Simulation summary

r²SCAN+rVV10 shifted to the HSE06 gap predicts that MgLuRbSe3 in Cmcm, no. 63 has a photon energy at which the direct absorption coefficient reaches 1 μm⁻¹ of 3.48 eV, a calculated absorption onset relative to the band gap of 0.13 eV, a photon energy at which the direct absorption coefficient reaches 10 μm⁻¹ of 4.05 eV, a coefficient of direct absorption for 589 nm light of 0.00 per μm and an ideal solar cell efficiency for a 0.5 μm thick absorber with direct absorption only of 1.3 %. r2SCAN gives LaBi2O4Cl in P4/mmm an energy above the convex hull of 0.0 meV per atom, a cohesive energy of 4.82 eV per atom, a mass density of 7.62 g/cm3 and a formation energy with SOC of -2.066 eV per atom. r2SCAN predicts that VTi2Si6 in C222, no. 21 has an unscreened intraband plasma energy of 4.17 eV, a minimum unscreened plasma energy over polarizations of 3.79 eV, an energy of the lowest-lying plasmon of 19.83 eV, a solar energy absorption of an opaque layer of 49 %, a VLT (10 nm film) of 24 % and a hyperbolic bandwidth of 0.00 eV. r2SCAN gives Al9Ag2Sr3 in Immm, no. 71 a calculated Eg of 0.00 eV. r²SCAN+U predicts that Tl2Co(H2P2O7)2·2H2O in P-1, no. 2 has a saturation magnetization of 0.094 T. r2SCAN gives Pd3SrSi in P4/nmm, no. 129 an E_form of -0.72 eV per atom. r2SCAN predicts that Ga4MgCa in Immm, no. 71 has an average partial charge on calcium by Bader partitioning of 1.33 e, an average partial charge on magnesium by Bader partitioning of 1.55 e and an average partial charge on gallium by Bader partitioning of -0.72 e. r2SCAN predicts that Hf4C2PS in P-6m2, no. 187 has a DOS at EF of 0.33 per eV per atom. HSE06 gives PbBi2O6 in P42/mnm a calculated Eg of 0.00 eV. Measurements on PbBi2O6 (PbSb2O6 type, P-31m) find a band gap of 1.92 eV. r2SCAN gives AcO2H in P21, no. 4 a 6d orbital population per Ac atom (occupied states) of 1.1, a centre of gravity of the occupied Ac 6d states with respect to the top of the valence band of -1.72 eV, a 5f orbital population per Ac atom (occupied states) of 0.4, a centre of gravity of the occupied Ac 5f states with respect to the top of the valence band of -1.28 eV, a 2p orbital population per O atom (occupied states) of 4.8 and a centre of gravity of the occupied O 2p states with respect to the top of the valence band of -1.66 eV. r2SCAN predicts that PtRbO2 in Cmcm, no. 63 has a main component Vzz of the EFG tensor at Rb of -2.53 ×10²¹ V/m², an EFG asymmetry parameter η at the Rb site of 0.66, an abs(CQ) for Rb of 8.18 MHz, a highest pure quadrupole resonance frequency of rubidium of 4.38 MHz, a main component Vzz of the EFG tensor at O of 4.57 ×10²¹ V/m² and an EFG asymmetry parameter η at the O site of 0.26. r2SCAN predicts that FrKSnO3 in C2/c has a 3p orbital population per K atom (occupied states) of 6.0, a centre of gravity of the occupied K 3p states with respect to the top of the valence band of -12.29 eV, a 5s orbital population per Sn atom (occupied states) of 0.7, a centre of gravity of the occupied Sn 5s states with respect to the top of the valence band of -5.75 eV, a 5p orbital population per Sn atom (occupied states) of 1.0 and a centre of gravity of the occupied Sn 5p states with respect to the top of the valence band of -3.06 eV. r²SCAN+rVV10 predicts that TiMn2S6 in C2/m, no. 12 has a calculated smallest direct gap of 0.26 eV. r2SCAN gives AmCrS3 in Pnma, no. 62 a centroid of the occupied S 3p PDOS (EF = 0) of -3.03 eV. HSE06 gives Am2NaS3 in Immm, no. 71 a calculated energy gap for one spin direction of 3.71 eV. r²SCAN+rVV10 gives SbAs3 in R3m, no. 160 a 5s orbital population per Sb atom (occupied states) of 1.8, a centroid of the occupied Sb 5s PDOS (EF = 0) of -9.49 eV, a 5p orbital population per Sb atom (occupied states) of 2.9, a centroid of the occupied Sb 5p PDOS (EF = 0) of -4.05 eV, a 4s orbital population per As atom (occupied states) of 1.8 and a centroid of the occupied As 4s PDOS (EF = 0) of -11.19 eV. r²SCAN+rVV10 predicts that CaSe in P63/mmc has a CBM effective mass of 0.49 mₑ. r2SCAN gives Sc8CTe4Se3 in R-3m, no. 166 a 3d orbital population per Sc atom (occupied states) of 1.9, a centroid of the occupied Sc 3d PDOS (EF = 0) of -2.91 eV, a 2p orbital population per C atom (occupied states) of 3.5, a centroid of the occupied C 2p PDOS (EF = 0) of -2.99 eV, a 5s orbital population per Te atom (occupied states) of 1.7 and a centroid of the occupied Te 5s PDOS (EF = 0) of -12.29 eV. r2SCAN predicts that Hg3PdCs in Pm-3m, no. 221 has a calculated Eg of 0.00 eV. r²SCAN+rVV10 predicts that C12H10CuN12 in P-1, no. 2 has a magnetization M of 0.03 μB per atom. r2SCAN gives OsScLi4O6 in C2, no. 5 an E_form of -2.28 eV per atom. r²SCAN+rVV10 gives ZrCuKTeS2 in Cmcm, no. 63 an average Bader volume of K of 21.8 Å^3, an average Bader volume of Cu of 13.5 Å^3, an average Bader volume of Zr of 13.3 Å^3, an average Bader volume of Te of 38.5 Å^3 and an average Bader volume of S of 31.4 Å^3. r2SCAN gives Co3MnYB in P6/mmm, no. 191 a DOS at EF of 0.61 per eV per atom. r2SCAN predicts that Pt8LaBaB2 in P6/mmm, no. 191 has a total DOS at the Fermi energy calculated with SOC of 0.32 per eV per atom. r²SCAN+U gives Cr3RbO8 in C2/m, no. 12 an average partial charge on rubidium by Bader partitioning of 0.91 e, an average partial charge on chromium by Bader partitioning of 2.14 e and an average partial charge on oxygen by Bader partitioning of -0.92 e. r2SCAN predicts that Bi3Zr5P in P63/mcm, no. 193 has an average Bader volume of Zr of 17.0 Å^3, an average Bader volume of Bi of 31.5 Å^3 and an average Bader volume of P of 21.2 Å^3. r2SCAN predicts that ZnIn2Ga8 in P4/mmm has a real permittivity ε′ at 633 nm of -38 and an ε2 at 633 nm of 23. r2SCAN predicts that BaCl2·2H2O in P21/c, no. 14 has a compression modulus of 32 GPa. r2SCAN gives Y2Cu3Ga5 in P-4m2 an interband contribution to ε2 at 3 eV of 13 and an interband contribution to ε2 at 5 eV of 10. r²SCAN+U gives brannerite-type manganese(II) metavanadate in C2/m, no. 12 a K/G of 1.71, a longitudinal sound velocity of 5.82 km/s, a transverse speed of sound of 3.33 km/s, a mean sound velocity vm of 3.70 km/s, a ΘD of 491 K and a minimal lattice thermal conductivity (k_min) of 1.4 W/(m·K). r2SCAN gives Ga2In3 in C2/c, no. 15 an average partial charge on indium by Bader partitioning of 0.17 e and an average partial charge on gallium by Bader partitioning of -0.25 e. r2SCAN gives TaNb4Cu4Si4 in I4/m an interband contribution to ε2 at 3 eV of 15 and an interband contribution to ε2 at 5 eV of 12.